First-principles data

| Compound | Case | Functional | Remark | Result |
|---|---|---|---|---|
| V_N defect in the interface region of Si3N4 on GaN(1-100) | d = 3.5 Å from interface 2 into a-Si3N4, local coordination 3 × Si | TASK | one site in one model; a metastable level in HSE06; the defect moves or rebonds away from this site; the same calculation in HSE06 missed its lab check | transition level above valence band of GaN (0/-1) 2.35 eV |
| nitrogen vacancy with an added fluorine atom near the interface of Al2SiO5 deposited on GaN(0001) | distance from interface 2 0.8 Å, within GaN, (000-1) N-face in contact with Al2SiO5 | TASK | one site in one model; a metastable level in HSE06; includes a wider rearrangement of the stack; its depth differs with its charge; the same calculation in HSE06 missed its lab check | transition level above valence band of GaN (+1/0) 0.62 eV |